Computed values

| formula | case | functional | remark | result |
|---|---|---|---|---|
| hydroxylated anatase TiO2(001), with 4.7 terminal OH per nm² | surface O atom (bonded to O and 2 Ti; 1.3 Å below the adsorbate-free surface's top heavy atom) beside reacted F2 (split into 2 × F (on Ti)), coverage 0.78 per nm² | r2SCAN ΔSCF on r2SCAN+rVV10 geometries | its lab check passed, but had no case like this; the real surface's full reconstruction is left out; other products may be lower | initial-state part of the O 1s shift (relative to the substrate's own line) 2.36 eV |
| bare monoclinic ZrO2(-111) | O atom (bonded to C) of intact adsorbed CO, coverage 0.75 per nm² | r2SCAN ΔSCF on r2SCAN+rVV10 geometries | not checked against measurements | initial-state part of the O 1s shift (relative to O bonded to C in gaseous CO) 0.77 eV |
| clean (111) facet of bixbyite-structured Y2O3 | O atom (in C5HF6O2; bonded to C, and to Y of the surface) of reacted hexafluoroacetylacetone (enol) (split into C5HF6O2 (on Y) and H (on O)), coverage 0.52 per nm² | r2SCAN ΔSCF on r2SCAN+rVV10 geometries | its lab check passed, but had no case like this; other products may be lower | initial-state part of the O 1s shift (relative to the substrate's own line) 2.91 eV |
| α-cristobalite SiO2(101) with 4.9 single silanols per nm² | O atom (in C4H12NO3Si; bonded to 2 O) of the adsorbed product of the step O-SiH2(NEt2)* + O3 → O-SiH(NEt2)(OOOH)* (earlier: SiH2(NEt2)2 binds at O-H and loses NEt2 as HNEt2), coverage 0.61 per nm² | r2SCAN ΔSCF on r2SCAN+rVV10 geometries | its lab check passed, but had no case like this; the product may have lower forms | initial-state part of the O 1s shift (relative to the substrate's own line) 3.53 eV |
| F/Si(100)-(2×1) (1 ML, one F per dimer atom) | O atom (in O2Ru; bonded to Ru) of reacted RuO4 (split into O2Ru (on Si) and 2 × O (on Si)), coverage 0.85 per nm² | r2SCAN ΔSCF on r2SCAN+rVV10 geometries | not checked against measurements; other products may be lower | initial-state part of the O 1s shift (relative to O bonded to Ru in gaseous RuO4) 0.59 eV |
| β-Si3N4 (0001) with surface densities of 6.0 nm⁻² for NH2 and 6.0 nm⁻² for NH | O atom (in C3NiO3; bonded to C; one of 3 alike) of the adsorbed product of the step Ni(CO)4 → Ni(CO)3* + CO, coverage 0.67 per nm² | r2SCAN ΔSCF on r2SCAN+rVV10 geometries | not checked against measurements; the product may have lower forms | initial-state part of the O 1s shift (relative to O bonded to C in gaseous Ni(CO)4) -1.64 eV |
| hydroxyl-terminated bixbyite In2O3(111) with 3.4 bridging OH groups per square nanometer | O atom (in HO2; bonded to H and O, and to In of the surface) of the adsorbed product of the step OH* + H2O2 → OOH* + H2O, coverage 0.56 per nm² | r2SCAN ΔSCF on r2SCAN+rVV10 geometries | the product may have lower forms | initial-state part of the O 1s shift (relative to the substrate's own line) 3.11 eV |
| hydroxylated α-Al2O3(0001), with 15.3 bridging OH per nm² | O atom (in C4H10AlO4; bonded to H and O; accepting an H bond from O, donating an H bond to O) of the adsorbed product of the step O-AlMe(OiPr)* + O3 → O-AlMe(OCMe2-OOOH)* (earlier: AlMe2(OiPr) monomer binds at O-H and loses Me as CH4), coverage 0.73 per nm² | r2SCAN ΔSCF on r2SCAN+rVV10 geometries | not checked against measurements; the product may have lower forms | initial-state part of the O 1s shift (relative to O bonded to O in gaseous O3) -2.63 eV |